DFT results

Co3Fe (Pm-3m)
functional: DFT (PBE)
total magnetic moment per atom: 1.9 Bohr magnetons per atom

Li₃FeAs₂O₈ (C2/c, No. 15)
functional: PBE+U
length of lattice vector a: 9.684 Å
length of lattice vector b: 4.840 Å
lattice constant c: 13.58 Å
β angle of the conventional unit cell: 102.8 deg

In4BP5 (Cm), +1% biaxial strain in the (001) plane
functional: r2SCAN meta-GGA
orientationally averaged effective hole mass (harmonic average): 0.169 m_0
strain energy Es: 1.697 meV atom⁻¹
mean biaxial stress (tension positive): 1.280 GPa

HfZrTiN₃ (Imm2, No. 44), +1.6% uniaxial deformation along [100]
functional: r2SCAN meta-GGA
DOS within ~0.2 eV of EF: 0.387 states/eV per atom
strain energy Es: 3.479 meV atom⁻¹
applied uniaxial stress (σ > 0 for tension): 6.227 GPa

In₆AlP₅As₂ (R3m, No. 160)
functional: DFT (PBE)
remark: doubtful: it includes the strain energy of another functional's geometry
formation energy: -0.3 eV/atom

VGa₃ (Pm3̄n, No. 223), under 20 GPa pressure
functional: DFT (PBE)
remark: not the ground state
total magnetic moment per atom: 0.1 Bohr magnetons per atom

GeSi₂O₆ (C2, No. 5), (001) plane strained biaxially by +3%
functional: DFT (PBEsol)
remark: doubtful
orientationally averaged effective hole mass (harmonic average): 3.178 m_0

MgZnO₂ (C2/m, No. 12), -2.4% uniaxial deformation along [100]
functional: PBE+D3
calculated energy band gap: 2.2 eV
measured: Mg0.5Zn0.5O (alloy): band gap 4.5 eV (film)

Fe3Co4Pt (Cmmm), +2.4% uniaxial strain along [001], other dimensions held
functional: DFT (PBEsol)
calculated energy band gap: 0.0 eV

Mg₃CuS₄ (P6̄m2, No. 187)
functional: SevenNet-l3i5 (machine-learned potential)
softest optical mode frequency at q = 0 (negative if unstable): 48.88 cm-1

WO₃ (P4̄2₁m, No. 113), (001) plane strained biaxially by -1.2%
functional: BLYP
calculated energy band gap: 0.8 eV
measured: unstrained WO3 (phase not stated): band gap 2.7 eV (indirect, approximate)

TlNaCl2 (P4/mmm)
functional: HSE06@PBE
calculated energy band gap: 3.6 eV

TiTaNbCo₉ (P4mm, No. 99), (100) plane strained biaxially by -0.8%
functional: MACE-MPA-0 (machine-learned potential)
average volume per atom: 12 Å³ per atom

Pd (Fm3̄m, No. 225)
functional: r2SCAN meta-GGA
DOS within ~0.2 eV of EF: 2.074 states/eV per atom
average Fermi velocity: 2.918 10⁵ m/s
temperature of fusion (T_fus): 1531 K
measured: melting point 1552 °C (cubic)

ZnCo₂S₄ (Fd3̄m, No. 227)
functional: DFT (PBEsol)
average volume per atom: 15 Å³ per atom

HfZrTi₂Nb₂N₆ (P3m1, No. 156), (0001) biaxial strain, ε∥ = +2.4%, ε⊥ = 0
functional: MACE-MPA-0 (machine-learned potential)
strain energy Es: 21.51 meV atom⁻¹
mean biaxial stress (tension positive): 12.51 GPa